Calculations on CsYMgI6 (P312) with r2SCAN+rVV10 shifted to the HSE06 gap yield an energy at which direct absorption first reaches 1 per micrometre of 4.22 eV, a calculated offset of the absorption onset above the band gap of 0.02 eV, an energy at which direct absorption first reaches 10 per micrometre of 4.36 eV, a direct contribution to the absorption coefficient at 589 nm of 0.00 per μm and an ideal PCE at 0.5 μm absorber thickness (direct transitions only) of 0.0 %.
Calculations on cuspidine-type Nd4Al2O9 with r2SCAN shifted to the HSE06 gap (remark: 4f levels left out) yield an energy at which direct absorption first reaches 1 per micrometre of 5.78 eV, a calculated offset of the absorption onset above the band gap of 0.20 eV, an energy at which direct absorption first reaches 10 per micrometre of 6.47 eV, a direct contribution to the absorption coefficient at 589 nm of 0.00 per μm and an ideal PCE at 0.5 μm absorber thickness (direct transitions only) of 0.0 %.